## surface formed when 9.4 Cl atoms per nm² are added to clean Ge(100) with p(2×2) dimer buckling, recoil ejection of GeCl3 from the surface, kick along the outward normal to the group GeCl3 as a whole, which has 1 Ge-Ge bond to the surface and whose Ge lies 1.39 Å below the highest atom, 1.28 nm² cell at 0 K
RPBE on r2SCAN geometries results
remark: the same calculation in r2SCAN missed its lab check on differences between elements' cohesive energies
neutral GeCl$_{3}$ removal energy at frozen geometry: 1.34 eV